DFT results

DFT-r2SCAN run on ScPt2Ga7 in #139, under biaxial strain of +2.4% in the (110) plane (remark: doubtful) finished: strain energy per atom = 9.147 meV/atom